Simulation summary

DFT (r2SCAN) run on O-vacancy defect near the Hf0.5Zr0.5O2(100) (orthorhombic)/SiO2 (amorphous) interface, 1.8 Å into the orthorhombic Hf0.5Zr0.5O2 from interface 1, total charge +2, reaction: H in the O vacancy + H on a nearby anion → the vacancy + H2 (remark: one path at one site in one model; may include a change elsewhere in the stack; the reactants have a lower arrangement; only H's modes are counted; not checked against measurements) finished: ZPE correction to E_a,fwd with ordinary hydrogen (protium) = -0.109 eV, zero-point correction to the forward migration or reaction barrier for ²H = -0.077 eV, zero-point contribution to the barrier of the back reaction with hydrogen = 0.024 eV, zero-point correction to the reverse barrier with deuterium = 0.017 eV, zero-point energy correction to the reaction energy, with hydrogen = -0.133 eV, ZPE correction to ΔE_rxn with D in place of H = -0.094 eV
r2SCAN+rVV10 run on onefold-coordinated O atom bonded to a single Si near the interface of amorphous SiO2 on monolayer MoS2, 1.1 Å into the amorphous SiO2 from interface 2, total charge 0, reaction: O-H + H′2 → O-H′ + HH′ (remark: one path at one site in one model; only H's modes are counted; the same calculation in HSE06 missed its lab check) finished: ZPE correction to E_a,fwd with ordinary hydrogen (protium) = -0.016 eV, zero-point correction to the forward migration or reaction barrier for ²H = -0.011 eV, zero-point contribution to the barrier of the back reaction with hydrogen = -0.010 eV, zero-point correction to the reverse barrier with deuterium = -0.007 eV, zero-point energy correction to the reaction energy, with hydrogen = -0.006 eV, ZPE correction to ΔE_rxn with D in place of H = -0.004 eV
DFT (r2SCAN) run on unsaturated Ge bond with Ge_2Si back-bonds near the SiO2/Si0.25Ge0.75(001) interface, Si0.25Ge0.75 being strain-free, 0.5 Å into the Si0.25Ge0.75 from interface 2, total charge 0, reaction: Ge• + HCl → Ge-Cl + H (remark: one path at one site in one model; a route with other bond changes is lower; only H's modes are counted; not checked against measurements) finished: ZPE correction to E_a,fwd with ordinary hydrogen (protium) = -0.183 eV, zero-point correction to the forward migration or reaction barrier for ²H = -0.129 eV, zero-point contribution to the barrier of the back reaction with hydrogen = -0.023 eV, zero-point correction to the reverse barrier with deuterium = -0.017 eV, zero-point energy correction to the reaction energy, with hydrogen = -0.160 eV, ZPE correction to ΔE_rxn with D in place of H = -0.113 eV
rev-vdW-DF2 run on reaction Ru(CH2CHCHCH2)(PhEt)* → Ru(CH2CHCHCH2)* + PhEt* on Ru(0001) precovered with 3.8 NH per nm², 1.59 nm² cell, PhEt: ethylbenzene finished: ZPE correction to E_a,fwd = -0.03 eV
DFT (r2SCAN) run on O vacancy near the SiO2/Si(001) interface (model 3), 0.9 Å into the Si from interface 1, total charge 0, reaction: Si-Si + H2O → Si-OH + H-Si (remark: one path at one site in one model; the bonds that change differ from those named; the reactants have a lower arrangement; only H's modes are counted, with one too many at the saddle; not checked against measurements) finished: ZPE correction to E_a,fwd with ordinary hydrogen (protium) = -0.060 eV, zero-point correction to the forward migration or reaction barrier for ²H = -0.043 eV, zero-point contribution to the barrier of the back reaction with hydrogen = 0.046 eV, zero-point correction to the reverse barrier with deuterium = 0.033 eV, zero-point energy correction to the reaction energy, with hydrogen = -0.106 eV, ZPE correction to ΔE_rxn with D in place of H = -0.075 eV